Calculated properties

CdZn3S2Se2 in Pmm2 by PBEsol => hole mass (harmonic mean over directions) 0.282 m_e, shear modulus (Hill average) 26.29 GPa, Young's modulus (Hill average) 69.80 GPa, Poisson's ratio (Hill average) 0.327, longitudinal speed of sound in a polycrystal 4.527 km/s
Cd6MgZnS6Se2 in Fmm2, orthorhombic, +3.6% biaxial strain in the (010) plane, other dimensions held by PBEsol => hole mass (harmonic mean over directions) 0.291 m_e, energy relative to the unstrained cell 23.93 meV/atom, mean in-plane stress, positive in tension 4.241 GPa
Rb2InGaAs2O in Cm by r²SCAN (remark: doubtful) => hole mass (harmonic mean over directions) 0.403 m_e
Hf2CN4 in P-3m1, trigonal, +1% biaxial strain in the (0001) plane by SCAN+rVV10 => hole mass (harmonic mean over directions) 1.196 m_e, energy relative to the unstrained cell 2.169 meV/atom, mean in-plane stress, positive in tension 3.202 GPa
CsNaBi2Ti4O12 in Amm2, -1% biaxial strain in the (001) plane by PBEsol (remark: doubtful) => hole mass (harmonic mean over directions) 1.472 m_e
MoO3 in P63, hexagonal by mTASK => hole mass (harmonic mean over directions) 6.737 m_e
SrLaAlO4 in I4mm, tetragonal by PBEsol => hole mass (harmonic mean over directions) 1.709 m_e
CuCNS in P63mc, hexagonal, -4.5% uniaxial strain along [11-20] by mBEEF => hole mass (harmonic mean over directions) 0.989 m_e